Na3MoO3F3 [R3] by r2SCAN meta-GGA => in-plane electron effective mass m*ab 3.0 m₀, electron effective mass along c 5.6 m₀
Li4SeS [#123] by r2SCAN meta-GGA => in-plane electron effective mass m*ab 0.45 m₀, electron effective mass along c 0.31 m₀
C5H7BrO2Pd [P-1] by r2SCAN+rVV10 => electron effective mass along an axis tilted 3 degrees from [110] 0.85 m₀, electron effective mass along an axis tilted 3 degrees from [1−11] 17 m₀, electron effective mass along an axis tilted 30 degrees from [1−1−1] 26 m₀
Rb2PtClF3 [#38] by r2SCAN meta-GGA => electron effective mass along c 0.99 m₀, electron effective mass along the b axis 1.9 m₀, electron mass parallel to the a-axis 13 m₀
Ba4FeRe2O12 [#12] by r2SCAN+U => electron mass parallel to the a-axis 1.2 m₀, electron effective mass along the b axis 2.2 m₀, effective mass of electrons along the ab-plane normal 14 m₀
(NH4)2NbOF5 [#15] by r2SCAN+rVV10 => electron effective mass along the b axis 9.0 m₀
Ra2AlAmO5 [#4] by r2SCAN meta-GGA => electron effective mass along the b axis 8.0 m₀, electron effective mass along an axis tilted 4 degrees from [10−1] 20 m₀, electron effective mass along an axis tilted 6 degrees from [101] 39 m₀
K4NpS5 [#87] by r2SCAN+rVV10 => electron effective mass along c 1.2 m₀
BaLaCoNbO6 [#1] by r2SCAN+U => electron effective mass along an axis tilted 2 degrees from [101] 1.4 m₀, electron effective mass along an axis tilted 15 degrees from [011] 4.7 m₀, electron effective mass along an axis tilted 12 degrees from [11−1] 9.3 m₀
Li2Mg2Si4O11 [#2] by r2SCAN meta-GGA => electron mass 6° off the a-axis 0.47 m₀, electron effective mass along an axis tilted 17 degrees from [01−1] 0.49 m₀, electron effective mass along an axis tilted 18 degrees from [111] 0.55 m₀
C12H26N2O10 [#2] by r2SCAN+rVV10 => electron mass parallel to the a-axis 2.6 m₀, electron effective mass along an axis tilted 18 degrees from [1−1−1] 23 m₀
Ge2As2O7 [P-1] by r2SCAN meta-GGA => electron effective mass along an axis tilted 4 degrees from [101] 1.1 m₀, effective electron mass at 26° to the a* axis 1.5 m₀, electron effective mass at 5° from the b axis 4.0 m₀
LiTlPaSe3 [#11] by r2SCAN+rVV10 => electron effective mass along the b axis 3.6 m₀, electron mass parallel to the a-axis 4.7 m₀, effective mass of electrons along the ab-plane normal 46 m₀
CsKNaSb [#164] by r2SCAN+rVV10 => in-plane electron effective mass m*ab 0.18 m₀, electron effective mass along c 0.24 m₀
Rb2Li2PuO4 [C2/m] by r2SCAN meta-GGA => electron effective mass along the b axis 17 m₀, effective electron mass at 8° to the a* axis 31 m₀
SmO(OH) [#11] by r2SCAN meta-GGA => electron effective mass along the b axis 0.40 m₀, effective electron mass at 2° to the a* axis 0.51 m₀, effective electron mass at 2° to the c direction 0.59 m₀
MnW3(PO4)6 [R3] by r2SCAN+U => in-plane electron effective mass m*ab 3.5 m₀, electron effective mass along c 2.9 m₀
HgMnI2 [#166] by r2SCAN+U+rVV10 => in-plane electron effective mass m*ab 0.77 m₀
Ba2SrV2O8 [#166] by r2SCAN meta-GGA => in-plane electron effective mass m*ab 2.7 m₀, electron effective mass along c 2.1 m₀
FeV3(PO4)6 [#146] by r2SCAN+U => in-plane electron effective mass m*ab 8.8 m₀, electron effective mass along c 9.5 m₀
CsRhPbH6 [#156] by r2SCAN meta-GGA => in-plane electron effective mass m*ab 0.57 m₀, electron effective mass along c 4.7 m₀
In2ThCl6 [#14] by r2SCAN+rVV10 => effective electron mass at 11° to the c direction 5.9 m₀, electron effective mass along the b axis 8.9 m₀, effective electron mass at 11° to the a* axis 9.1 m₀
KMgGaF6 [#74] by r2SCAN meta-GGA => electron effective mass along the b axis 0.57 m₀, electron mass parallel to the a-axis 0.59 m₀, electron effective mass along c 0.59 m₀
YAcNpO6 [#163] by r2SCAN meta-GGA => in-plane electron effective mass m*ab 28 m₀
BaPdWO6 [#149] by r2SCAN meta-GGA => in-plane electron effective mass m*ab 2.1 m₀, electron effective mass along c 28 m₀
calcium niobium oxynitride [#26] by r2SCAN meta-GGA => electron mass parallel to the a-axis 1.5 m₀, electron effective mass along c 1.6 m₀, electron effective mass along the b axis 1.7 m₀
AlP3N3HBr4Cl6 [#2] by r2SCAN+rVV10 => electron effective mass along an axis tilted 2 degrees from [11−1] 13 m₀
BaBO2(OH) [#14] by r2SCAN meta-GGA => effective electron mass at 15° to the c direction 0.49 m₀, electron effective mass along the b axis 0.55 m₀, effective electron mass at 15° to the a* axis 0.57 m₀
Mg2Al2Po5 [#164] by r2SCAN+rVV10 => in-plane electron effective mass m*ab 0.058 m₀, electron effective mass along c 0.12 m₀
disilver oxide [#63] by r2SCAN meta-GGA => electron mass parallel to the a-axis 0.59 m₀, electron effective mass along c 1.1 m₀, electron effective mass along the b axis 2.6 m₀; vs experimental value: Ag2O (Pn-3m): electron mass = 0.7 m_e
CaBi2ZrO6 [#146] by r2SCAN meta-GGA => in-plane electron effective mass m*ab 1.0 m₀, electron effective mass along c 0.75 m₀
VTe4O12 [#1] by r2SCAN meta-GGA => effective electron mass at 3° to the a* axis 1.2 m₀, conduction-band effective mass 4° off the ac-plane normal 5.3 m₀, effective electron mass at 4° to the c direction 9.4 m₀